## polar orthorhombic (Pca21) HfO2 with Ce on 12.5% of the cation sites, with the dopants filling adjacent cation planes in turn, normal to the polar phase's b axis, stress-free, Hf28Ce4O64 cell, single domain, axis 1 the long one and 3 along the polarization as counted from fluorite
r2SCAN meta-GGA results
remark: not checked against measurements
piezoelectric coefficient e33: -1.61 C/m²
piezoelectric coefficient e31: -1.82 C/m²
piezoelectric coefficient e32: -1.35 C/m²
piezoelectric coefficient e15: -0.24 C/m²
piezoelectric coefficient e24: 0.63 C/m²

## wurtzite Al0.67Sc0.33N co-doped with Mg (4.17% of cation sites) and Hf (4.17% of cation sites), unstressed single-domain crystal, disorder represented by a single Al28Sc16Hf2Mg2N48 quasirandom cell
r2SCAN+rVV10 results
remark: not checked against measurements
piezoelectric coefficient e33: 2.72 C/m²
piezoelectric coefficient e31: -0.75 C/m²
piezoelectric coefficient e15: -0.23 C/m²
effective piezoelectric stress coefficient e31,f of a clamped film: -2.72 C/m²

## wurtzite GaN alloyed with Sc at 8.33% of the cation sites, (0001) film, -2% epitaxial strain, one Ga44Sc4N48 SQS supercell, single-domain state
DFT (PBEsol) results
remark: not checked against measurements
piezoelectric coefficient e33: 0.62 C/m²
piezoelectric coefficient e31: -0.61 C/m²
piezoelectric coefficient e15: -0.40 C/m²
effective piezoelectric stress coefficient e31,f of a clamped film: -0.80 C/m²

## HfO2 (polar orthorhombic Pca2₁) doped with Ba on 3.12% of the cation sublattice and charge-balanced by vacancies on 1.56% of O sites, Hf31BaO63 SQS (one configuration), (111) film, in-plane strain -3% biaxial, single domain, long axis labelled 1, polarization axis labelled 3 with its sense taken from the fluorite parent
r2SCAN meta-GGA results
remark: not checked against measurements
piezoelectric coefficient e33: -2.03 C/m²
piezoelectric coefficient e31: -1.36 C/m²
piezoelectric coefficient e32: -1.93 C/m²
piezoelectric coefficient e15: -0.16 C/m²
piezoelectric coefficient e24: 0.68 C/m²

## polar orthorhombic (Pca21) Hf0.5Zr0.5O2 with Ca on 6.25% of the cation sites and compensating vacancies on 3.12% of the O sites, (111) film at +2% biaxial strain, one quasi-random Hf15Zr15Ca2O62 cell, single domain, axis 1 the long one and 3 along the polarization as counted from fluorite
DFT-LDA results
remark: not checked against measurements
piezoelectric coefficient e33: -0.78 C/m²
piezoelectric coefficient e31: -0.68 C/m²
piezoelectric coefficient e32: -1.37 C/m²
piezoelectric coefficient e15: 0.01 C/m²
piezoelectric coefficient e24: 0.87 C/m²

## polar Pca2₁ HfO2 with cation-site fractions of 6.25% Y and 6.25% Nb, Hf28Y2Nb2O64 SQS (one configuration), (001) film, in-plane strain -2% biaxial, single domain, long axis labelled 1, polarization axis labelled 3 with its sense taken from the fluorite parent
DFT-LDA results
remark: not checked against measurements
piezoelectric coefficient e33: -0.95 C/m²
piezoelectric coefficient e31: -0.77 C/m²
piezoelectric coefficient e32: -1.44 C/m²
piezoelectric coefficient e15: 0.02 C/m²
piezoelectric coefficient e24: 0.91 C/m²

## Pca2₁ ZrO2 with 3.12% Ge on the cation sites, zero external stress, one Zr31GeO64 SQS supercell, one domain, index 1 for the long axis and 3 for the polar axis, pointing along P relative to fluorite
HSE06 hybrid DFT results
remark: not checked against measurements
piezoelectric coefficient e33: -1.51 C/m²
piezoelectric coefficient e31: -2.30 C/m²
piezoelectric coefficient e32: -1.85 C/m²
piezoelectric coefficient e15: -0.41 C/m²
piezoelectric coefficient e24: 0.78 C/m²

## Pca2₁ Hf0.5Zr0.5O2, Hf16Zr16O64 SQS (one configuration), (011) film, in-plane strain +1% biaxial, single domain, long axis labelled 1, polarization axis labelled 3 with its sense taken from the fluorite parent
r2SCAN+rVV10 results
remark: not checked against measurements
piezoelectric coefficient e33: -1.58 C/m²
piezoelectric coefficient e31: -2.11 C/m²
piezoelectric coefficient e32: -1.82 C/m²
piezoelectric coefficient e15: -0.37 C/m²
piezoelectric coefficient e24: 0.64 C/m²

## wurtzite AlN with Mg on 16.7% of the cation sites and Ta on 8.33% of the cation sites, (0001) film at -2% biaxial strain, one quasi-random Al36Mg8Ta4N48 cell, single domain
DFT-LDA results
remark: not checked against measurements
piezoelectric coefficient e33: 1.49 C/m²
piezoelectric coefficient e31: -0.73 C/m²
piezoelectric coefficient e15: -0.46 C/m²
effective piezoelectric stress coefficient e31,f of a clamped film: -1.28 C/m²

## ZrO2 (polar orthorhombic Pca2₁) doped with Ba on 3.12% of the cation sublattice and charge-balanced by vacancies on 1.56% of O sites, Zr31BaO63 SQS (one configuration), (111) film, in-plane strain +3% biaxial, single domain, long axis labelled 1, polarization axis labelled 3 with its sense taken from the fluorite parent
r2SCAN meta-GGA results
remark: not checked against measurements
piezoelectric coefficient e33: -2.38 C/m²
piezoelectric coefficient e31: -4.64 C/m²
piezoelectric coefficient e32: -3.23 C/m²
piezoelectric coefficient e15: -0.58 C/m²
piezoelectric coefficient e24: 0.53 C/m²

## polar orthorhombic (Pca21) ZrO2 with Ga on 6.25% of the cation sites and compensating vacancies on 1.56% of the O sites, (111) film at -1% biaxial strain, one quasi-random Zr30Ga2O63 cell, single domain, axis 1 the long one and 3 along the polarization as counted from fluorite
r2SCAN meta-GGA results
remark: not checked against measurements; the polar phase is strongly distorted; functionals disagree widely
piezoelectric coefficient e33: -1.17 C/m²

## wurtzite Ga0.75Sc0.25N with Lu on 8.33% of the cation sites, stress-free, one quasi-random Ga32Sc12Lu4N48 cell, single domain
DFT (PBEsol) results
remark: not checked against measurements
piezoelectric coefficient e33: 1.88 C/m²
piezoelectric coefficient e31: -0.55 C/m²
piezoelectric coefficient e15: -0.26 C/m²
effective piezoelectric stress coefficient e31,f of a clamped film: -1.58 C/m²

## polar orthorhombic (Pca21) HfO2 with Sr on 6.25% of the cation sites and compensating vacancies on 3.12% of the O sites, stress-free, one quasi-random Hf30Sr2O62 cell, single domain, axis 1 the long one and 3 along the polarization as counted from fluorite
DFT (PBEsol) results
remark: not checked against measurements
piezoelectric coefficient e33: -1.30 C/m²
piezoelectric coefficient e31: -1.30 C/m²
piezoelectric coefficient e32: -1.57 C/m²
piezoelectric coefficient e15: -0.27 C/m²
piezoelectric coefficient e24: 0.50 C/m²

## Hf0.5Zr0.5O2 (polar orthorhombic Pca2₁) doped with Eu on 6.25% of the cation sublattice and charge-balanced by vacancies on 1.56% of O sites, zero external stress, one Hf15Zr15Eu2O63 SQS supercell, one domain, index 1 for the long axis and 3 for the polar axis, pointing along P relative to fluorite
DFT-LDA results
remark: not checked against measurements
piezoelectric coefficient e33: -1.64 C/m²
piezoelectric coefficient e31: -0.99 C/m²
piezoelectric coefficient e32: -1.54 C/m²
piezoelectric coefficient e15: -0.12 C/m²
piezoelectric coefficient e24: 0.72 C/m²

## wurtzite Al0.75Sc0.25N with Si on 6.25% of the cation sites and compensating vacancies on 2.08% of the cation sites, (0001) film at +2% biaxial strain, one quasi-random Al32Sc12Si3N48 cell, single domain
DFT-LDA results
remark: not checked against measurements
piezoelectric coefficient e33: 3.30 C/m²
piezoelectric coefficient e31: -0.57 C/m²
piezoelectric coefficient e15: -0.16 C/m²
effective piezoelectric stress coefficient e31,f of a clamped film: -3.01 C/m²

## vacancy-compensated, anion-doped Pca2₁ Hf0.5Zr0.5O2 with N on 6.25% of anion sites and 3.12% of O sites empty, zero external stress, one Hf16Zr16O58N4 SQS supercell, one domain, index 1 for the long axis and 3 for the polar axis, pointing along P relative to fluorite
r2SCAN meta-GGA results
remark: not checked against measurements; functionals disagree widely
piezoelectric coefficient e33: -0.29 C/m²

## wurtzite Al0.67Sc0.33N with 8.33% Zn on the cation sublattice and 8.33% O on the anion sublattice, unstressed single-domain crystal, disorder represented by a single Al28Sc16Zn4N44O4 quasirandom cell
r2SCAN+rVV10 results
remark: not checked against measurements
piezoelectric coefficient e33: 2.96 C/m²
piezoelectric coefficient e31: -0.79 C/m²
piezoelectric coefficient e15: -0.22 C/m²
effective piezoelectric stress coefficient e31,f of a clamped film: -2.85 C/m²

## ZrO2 (polar orthorhombic Pca2₁) doped with Al on 6.25% of the cation sublattice and charge-balanced by vacancies on 1.56% of O sites, zero external stress, one Zr30Al2O63 SQS supercell, one domain, index 1 for the long axis and 3 for the polar axis, pointing along P relative to fluorite
DFT (PBEsol) results
remark: not checked against measurements; functionals disagree widely
piezoelectric coefficient e33: -1.49 C/m²

## wurtzite AlN with La on 4.17% of the cation sites, stress-free, one quasi-random Al46La2N48 cell, single domain
r2SCAN meta-GGA results
remark: not checked against measurements
piezoelectric coefficient e33: 1.50 C/m²
piezoelectric coefficient e31: -0.56 C/m²
piezoelectric coefficient e15: -0.40 C/m²
effective piezoelectric stress coefficient e31,f of a clamped film: -1.00 C/m²

## wurtzite AlN with Hf on 6.25% of the cation sites and compensating vacancies on 2.08% of the cation sites, (0001) film at +2% biaxial strain, one quasi-random Al44Hf3N48 cell, single domain
r2SCAN meta-GGA results
remark: not checked against measurements
piezoelectric coefficient e33: 2.15 C/m²
piezoelectric coefficient e31: -0.45 C/m²
piezoelectric coefficient e15: -0.17 C/m²
effective piezoelectric stress coefficient e31,f of a clamped film: -1.29 C/m²

## wurtzite GaN with La on 16.7% of the cation sites, (0001) film at +2% biaxial strain, one quasi-random Ga40La8N48 cell, single domain
DFT-LDA results
remark: not checked against measurements
piezoelectric coefficient e33: 1.28 C/m²
piezoelectric coefficient e31: -0.43 C/m²
piezoelectric coefficient e15: -0.36 C/m²
effective piezoelectric stress coefficient e31,f of a clamped film: -0.89 C/m²

## Pca2₁ Hf0.5Zr0.5O2 with 6.25% Ce on the cation sites, Hf15Zr15Ce2O64 SQS (one configuration), (001) film, in-plane strain -2% biaxial, single domain, long axis labelled 1, polarization axis labelled 3 with its sense taken from the fluorite parent
r2SCAN meta-GGA results
remark: not checked against measurements
piezoelectric coefficient e33: -0.78 C/m²
piezoelectric coefficient e31: -0.97 C/m²
piezoelectric coefficient e32: -1.64 C/m²
piezoelectric coefficient e15: -0.03 C/m²
piezoelectric coefficient e24: 0.82 C/m²

## wurtzite AlN with B on 4.17% of the cation sites, (0001) film at +3% biaxial strain, one quasi-random Al46B2N48 cell, single domain
DFT-LDA results
remark: not checked against measurements
piezoelectric coefficient e33: 2.33 C/m²
piezoelectric coefficient e31: -0.50 C/m²
piezoelectric coefficient e15: -0.11 C/m²
effective piezoelectric stress coefficient e31,f of a clamped film: -1.43 C/m²

## wurtzite AlN co-doped with Ca (25% of cation sites) and Ta (12.5% of cation sites), unstressed single-domain crystal, disorder represented by a single Al30Ca12Ta6N48 quasirandom cell
DFT-LDA results
remark: not checked against measurements
piezoelectric coefficient e33: 2.35 C/m²
piezoelectric coefficient e31: -0.45 C/m²
piezoelectric coefficient e15: -0.32 C/m²
effective piezoelectric stress coefficient e31,f of a clamped film: -2.00 C/m²

## wurtzite AlN co-doped with Mg (25% of cation sites) and Zr (25% of cation sites), unstressed single-domain crystal, disorder represented by a single Al24Mg12Zr12N48 quasirandom cell
DFT (PBEsol) results
remark: not checked against measurements
piezoelectric coefficient e33: 3.47 C/m²
piezoelectric coefficient e31: -0.76 C/m²
piezoelectric coefficient e15: -0.26 C/m²
effective piezoelectric stress coefficient e31,f of a clamped film: -3.84 C/m²

## HfO2 (polar orthorhombic Pca2₁) doped with Be on 3.12% of the cation sublattice and charge-balanced by vacancies on 1.56% of O sites, Hf31BeO63 SQS (one configuration), (001) film, in-plane strain 0% biaxial, single domain, long axis labelled 1, polarization axis labelled 3 with its sense taken from the fluorite parent
DFT (PBEsol) results
remark: not checked against measurements
piezoelectric coefficient e33: -1.64 C/m²
piezoelectric coefficient e31: -1.49 C/m²
piezoelectric coefficient e32: -1.49 C/m²
piezoelectric coefficient e15: -0.13 C/m²
piezoelectric coefficient e24: 0.62 C/m²

## ZrO2 (polar orthorhombic Pca2₁) doped with Sc on 12.5% of the cation sublattice and charge-balanced by vacancies on 3.12% of O sites, zero external stress, one Zr28Sc4O62 SQS supercell, one domain, index 1 for the long axis and 3 for the polar axis, pointing along P relative to fluorite
HSE06 hybrid DFT results
remark: not checked against measurements; the polar phase is strongly distorted; functionals disagree widely
piezoelectric coefficient e33: -0.30 C/m²

## wurtzite AlN alloyed with Yb at 4.17% of the cation sites, unstressed single-domain crystal, disorder represented by a single Al46Yb2N48 quasirandom cell
DFT-LDA results
remark: not checked against measurements
piezoelectric coefficient e33: 1.72 C/m²
piezoelectric coefficient e31: -0.68 C/m²
piezoelectric coefficient e15: -0.37 C/m²
effective piezoelectric stress coefficient e31,f of a clamped film: -1.28 C/m²

## wurtzite GaN co-doped with Mg (4.17% of cation sites) and Ge (4.17% of cation sites), unstressed single-domain crystal, disorder represented by a single Ga44Mg2Ge2N48 quasirandom cell
HSE06 hybrid DFT results
remark: not checked against measurements
piezoelectric coefficient e33: 0.79 C/m²
piezoelectric coefficient e31: -0.42 C/m²
piezoelectric coefficient e15: -0.30 C/m²
effective piezoelectric stress coefficient e31,f of a clamped film: -0.62 C/m²

## wurtzite AlN alloyed with In at 33.3% of the cation sites, (0001) film, +2% epitaxial strain, one Al32In16N48 SQS supercell, single-domain state
r2SCAN+rVV10 results
remark: not checked against measurements
piezoelectric coefficient e33: 1.67 C/m²
piezoelectric coefficient e31: -0.48 C/m²
piezoelectric coefficient e15: -0.27 C/m²
effective piezoelectric stress coefficient e31,f of a clamped film: -1.06 C/m²

## HfO2 (polar orthorhombic Pca2₁) doped with La on 12.5% of the cation sublattice and charge-balanced by vacancies on 3.12% of O sites, zero external stress, one Hf28La4O62 SQS supercell, one domain, index 1 for the long axis and 3 for the polar axis, pointing along P relative to fluorite
HSE06 hybrid DFT results
remark: not checked against measurements; the polar phase is strongly distorted
piezoelectric coefficient e33: -0.09 C/m²
piezoelectric coefficient e31: -1.56 C/m²
piezoelectric coefficient e32: -1.30 C/m²
piezoelectric coefficient e15: -0.12 C/m²
piezoelectric coefficient e24: 0.55 C/m²

## wurtzite AlN co-doped with Ca (8.33% of cation sites) and Ti (8.33% of cation sites), (0001) film, 0% epitaxial strain, one Al40Ca4Ti4N48 SQS supercell, single-domain state
r2SCAN meta-GGA results
remark: not checked against measurements
piezoelectric coefficient e33: 1.62 C/m²
piezoelectric coefficient e31: -0.52 C/m²
piezoelectric coefficient e15: -0.30 C/m²
effective piezoelectric stress coefficient e31,f of a clamped film: -1.15 C/m²